First-principles data

When an O atom (bonded to 3 In and 1 Ga; 2.94 Å from the defect) at interstitial H (charge -1; as a hydroxyl; nearest metals In at 2.4 Å, Zn at 2.5 Å, Ga at 2.6 Å, Zn at 2.9 Å and In at 3.0 Å) in a-InGaZnO4 is calculated with DFT (r2SCAN) (remark: not checked against measurements; a learned potential made the glass; the structure isn't a minimum in HSE06; it may ionize in a larger cell; metals trap two of the electrons, and in HSE06 such forms are almost never as stable as charge +1; without the cell's charged background, about 0.2 eV higher per unit of positive charge; with the core hole its sign may differ), the initial-state O 1s binding energy relative to the average for oxygen in the defect-free film is -0.25 eV and the O 1s BE shift (initial state only, same atom, defective minus pristine) is 0.17 eV.